First-principles data

RbCrVCl6 [P-31c] by r²SCAN => volume 28.1 Å³ per atom